Computed values

When the reaction WOF4* → WF4* + O* on Si-terminated tetragonal WSi2(112) precovered with 5.6 I per nm² (1.24 nm² cell) is calculated with harmonic transition-state theory on RPBE//rev-vdW-DF2 (remark: the layer has a lower arrangement that the search missed; the surface itself rearranges; the layer rearranges into a higher form than its reference, and a lower one may exist; may include a further rebuilding of the surface; DFT didn't follow the whole path; may be too fast, as any rise to the separated fragments isn't counted), the log10 of the reaction probability per collision from the gas (300 °C, if the layer doesn't block it) is -41.0.

When the surface reaction H2O_ads → OH_ads + H_ads on Mo(321) with 3.6 × 10¹⁴ cm⁻² of preadsorbed N(CH3)2 (1.11 nm² surface supercell) is calculated with harmonic transition-state theory on RPBE//rev-vdW-DF2 (remark: any barrier to entering the layer is left out), the log10 of the reaction probability per collision from the gas (300 °C, if the layer doesn't block it) is -6.5.

When the reaction Ru(cymene)(chd)* → Ru(cyclo[CH2CHCHCHCHCH])(cymene)* + H* on Ru(10-15) precovered with 5.9 O per nm² (1.69 nm² cell, chd: 1,3-cyclohexadiene, cymene: p-cymene) is calculated with harmonic transition-state theory on RPBE//rev-vdW-DF2 (remark: the barrier may be far too high, as the path may not begin at the reactant's lowest pose; the layer rearranges into a higher form than its reference, and a lower one may exist; the search may have missed a lower arrangement of the layer; may be too fast, as any rise to the separated fragments isn't counted), the log10 of the reaction probability per collision from the gas (300 °C, if the layer doesn't block it) is -17.1.

We ran harmonic transition-state theory on r2SCAN+rVV10//rev-vdW-DF2 on the SiH3Cl* → SiH2Cl* + H* elementary reaction on Si-terminated IrSi ((011) facet, axes b < a < c) with an Cl precoverage of 8.9 per nm² (1.57 nm² surface supercell) (remark: the same calculation in rev-vdW-DF2 missed its lab check on clean surfaces' barriers; the saddle has no imaginary mode on a rigid slab; any barrier to entering the layer is left out; DFT didn't follow the whole path) and found that its log10 of the reaction probability per collision from the gas (300 °C, if the layer doesn't block it) is -7.2.